Calculated properties

formula; space group; system; method; remark; result
MgCd2Zn2Se5; R3m; neutral vacancy on the Cd sublattice (VCd) (site 1 of 2), relative to the pure elements, supercell of 40 atoms; PET-OMAD-S (machine-learned potential); -; E_form 2.74 eV
Ru2Pt3(10-11) surface; R-3m; 7.0 Å thin film; optB88-vdW; -; density of states N(E) averaged over approximately EF ± 0.2 eV 1.284 states/eV per atom
Co4Ni2Zn2C; P4/mmm; -; optPBE-vdW; -; "density of states N(E) averaged over approximately EF ± 0.4 eV 1.022 states/eV per atom; spin polarization around the Fermi energy -51.71 %; largest single-site spin moment (m_max) 1.510 μB"
Ta8Ru; I4/mmm; (110) surface, 13.8 Å film; HSE06; -; theoretical VBM–CBM gap 0.00 eV
LaIrPtSi2(1 0 0) surface; P4/nmm; 6.3 Å thin film; PBEsol; -; density of states N(E) averaged over approximately EF ± 0.2 eV 0.794 states/eV per atom
Mg3PdGa; Pmmn; -; PET-MAD-S 1.6 (machine-learned potential); -; volume 18.7 A^3/atom
Rb3KAu2Sb2; Pm; Na replacing Rb (NaRb) (site 1 of 3), 1 in every 12 substituted; r2SCAN; -; "a-axis length 6.598 Å; cell parameter along the b axis 6.795 Å; unit-cell edge length c 6.798 Å; mean dopant-site bond length (CN = 15) 3.942 Å; change in average atomic volume -1.833 %"
La3Se2S; P-3m1; neutral Se interstitial, 24-atom cell, from the pure elements; MACE-MPA-0 (machine-learned potential); -; E_form 0.82 eV
Ti3VMo4Pd4; I4mm; -; SevenNet-0 (machine-learned potential); -; "maximum zone-centre phonon frequency ω_max of the modelled cell 224.7 cm⁻¹; enthalpy of mixing ΔH_mix from the P4/nmm end members VMoPd and TiMoPd -2.061 meV per atom"
In3AlN4; Amm2; -; TPSS; -; theoretical HOMO-LUMO energy gap ΔEHL 0.108 eV
HfTiNi2(0 1 0) surface; P21/m; 7.9 Å thin film; MACE-MPA-0 (machine-learned potential); -; surface energy 1.89 J/m²
Al2PAs; Pca21; neutral vacancy on the P sublattice (VP), simulation box of 32 atoms; TM; -; "total spin magnetic moment of the cell 0.956 μB; largest single-site spin moment (m_max) 0.079 μB"
La2AgGa2; C2/m; neutral La vacancy (11-fold site), 30-atom cell, from the pure elements; SevenNet-0 (machine-learned potential); -; E_form 2.21 eV
La4Sc; I4/mmm; -; PBEsol; -; incompressibility 30 GPa
BaCaZnAs2(1 1 0) surface; Cmc21; 8.4 Å thin film; HSE06; -; VBM depth below vacuum 3.38 eV
AgZn2GaO4; I-42m; Ca replacing Ag (CaAg), 1 in every 4 substituted; HSE06; doubtful: it includes the strain energy of another functional's geometry; substitution energy E_sub -4.33 eV